DFT results

* intermetallic Mg4ZnGa (P4/mmm, tetragonal), (110) surface, d_slab = 9.2 Å: PET-OMat-S (machine-learned potential) surface formation energy 0.6 J m-2
* intermetallic YScCu2 (P4/mmm, tetragonal): HSE06 hybrid DFT (remark: doubtful: it includes the strain energy of another functional's geometry) formation energy -0.2 eV/atom
* intermetallic Pd2Ni2AgIn5 (P3m1, trigonal), neutral indium vacancy (V_In) (site 5 of 5), 30 atoms/cell: BEEF-vdW DOS within ~0.4 eV of EF 0.535 states/eV per atom
* CuInSn2 (P4/mmm), neutral Sn-on-Cu antisite, 32-atom cell, from the pure elements: HSE06 hybrid DFT (remark: doubtful: it includes the strain energy of another functional's geometry) formation enthalpy 1.1 eV
* intermetallic FeNi4Al (C2/m, monoclinic): r2SCAN meta-GGA (remark: doubtful: it includes the strain energy of another functional's geometry) formation energy -0.2 eV/atom
* intermetallic WCr3 (Fm-3m, cubic), (110) surface, d_slab = 4.1 Å: HSE06 hybrid DFT DOS within ~0.2 eV of EF 0.748 states/eV per atom
* manganese hafnium fluoride (MnHfF6) (Fm-3m, cubic), neutral antisite hafnium on the manganese sublattice (Hf_Mn), 32 atoms/cell: HSE06 hybrid DFT (remark: doubtful: the run may have ended in a false, metastable or unconverged electronic or spin state) calculated largest energy gap near the Fermi level 4.687 eV, calculated HOMO-LUMO gap 0.000 eV
* Ca2Pt6Pd2P (Cm), Ga substituting for Pt (8-fold site), 1 in 18: r2SCAN meta-GGA DOS within ~0.4 eV of EF 0.422 states/eV per atom
* niobium tungsten boride (NbWB) (Cmcm, orthorhombic): PET-OMAD-S (machine-learned potential) frequency of the lowest Γ-point optical mode (negative values denote imaginary frequencies) 133.4 cm⁻¹
* Ti4Ni2P3 (Amm2), (010) surface, 16.1 Å film: r2SCAN+rVV10 (remark: doubtful: the smearing may have much effect on the result) workfunction 3.7 eV
* intermetallic TiAu3Zn2 (P4/mmm, tetragonal), (110) surface, d_slab = 6.5 Å: GGA-PBEsol DOS within ~0.2 eV of EF 0.618 states/eV per atom, maximum spin magnetic moment on a single atom 0.000 μB
* Na2HgSnSe4 (I-4), (100) surface, 10.1 Å film: TM (remark: doubtful: it includes the strain energy of another functional's geometry) surface formation energy 0.2 J m-2